{"formula": "near-interface As dangling bond back-bonded to one Al, one Ga and one In in Al2O3/As-terminated In0.5Ga0.5As(001)", "case": "1.0 Å into the In0.5Ga0.5As from interface 2, the lower As-terminated (001) face of In0.5Ga0.5As against Al2O3, total charge 0, reaction: As-H + H2O → As-OH + H2", "xc": "r²SCAN", "remark": "one path at one site in one model; an end point may not be fully relaxed; the end is hardly a minimum; not checked against measurements", "final-state energy minus the summed energies of the separate neutral passivated site and gas-phase H₂O molecule [eV]": 0.92}
{"formula": "a Si dangling bond (backed by two O and one Si) near the interface of SiO2 on Si(001) (model 2)", "case": "0.9 Å into the amorphous SiO2 from interface 1, total charge 0, reaction: Si-H + H2O → Si-OH + H2", "xc": "r²SCAN", "remark": "one path at one site in one model; the products have a lower arrangement; not checked against measurements", "final-state energy minus the summed energies of the separate neutral passivated site and gas-phase H₂O molecule [eV]": -0.21}
{"formula": "•Ga≡N3 defect near the interface of SiO₂ on polar-face GaN", "case": "0.7 Å into the GaN from interface 1, the Ga face, (0001), of GaN against SiO2, total charge 0, reaction: Ga-H + H2O → Ga-OH + H2", "xc": "HSE", "remark": "one path at one site in one model; an end point may not be fully relaxed; the path dips below its end; not checked against measurements", "final-state energy minus the summed energies of the separate neutral passivated site and gas-phase H₂O molecule [eV]": 0.69}
{"formula": "a Si dangling bond (backed by three O) near the interface of SiO2 on Si0.75Ge0.25(001) strained to Si", "case": "3.6 Å into the amorphous SiO2 from interface 2, total charge 0, reaction: Si-H + H2O → Si-OH + H2", "xc": "r²SCAN+rVV10", "remark": "one path at one site in one model; the products have a lower arrangement; not checked against measurements", "final-state energy minus the summed energies of the separate neutral passivated site and gas-phase H₂O molecule [eV]": -0.97}
{"formula": "Si dangling bond backed by two C and one N near the nitrided SiO₂/4H-SiC(112̄0) interface", "case": "0.6 Å into the 4H-SiC from interface 1, total charge 0, reaction: Si-F + H2O → Si-OH + HF", "xc": "HSE", "remark": "one path at one site in one model; an end point may not be fully relaxed; not checked against measurements", "final-state energy minus the summed energies of the separate neutral passivated site and gas-phase H₂O molecule [eV]": 1.34}